HSE06 predicts that Zn$_5$Se$_3$STe in Cm (biaxially strained by -1% in the (001) plane) has a calculated min. direct gap of 1.970 eV. PBEsol gives CuIn$_2$SnBi in P3m1 (remark: without LO-TO splitting) a top zone-centre optical mode of 168 cm^-1. PET-MAD-S 1.6 (machine-learned potential) gives Al$_4$AsSbBi$_2$ in P2/m (at 1 gigapascals) an average volume per atom of 23.0 Å^3/atom. r2SCAN predicts that RbHS (rubidium hydrosulfide) in Cmcm (at 4.5 gigapascals) has a total (electronic + ionic) dielectric constant of 6.7. PET-OMAD-S (machine-learned potential) predicts that CaZnGa$_2$Al in I$\bar{4}$m2 (remark: without LO-TO splitting) has a top zone-centre optical mode of 264 cm^-1. evGW0@PBEsol predicts that half-Heusler NbIrGe in F-43m has a calculated min. direct gap of 1.830 eV. PET-OMat-S+D3(BJ) (machine-learned potential) predicts that In2Al2PAs3 in R3m (+1.12% shear strain between [1-100] and [11-20]) has an energy difference ΔE with respect to the unstrained lattice of 0.288 meV per atom and a τ of 0.361 GPa. PBEsol predicts that Ti$_4$GaSnN$_2$ in P$\bar{6}$m2 (at the lattice parameters of Zr$_4$GaSnN$_2$) has an average DOS within approximately ±0.2 eV of the Fermi level of 0.704 states/eV per atom.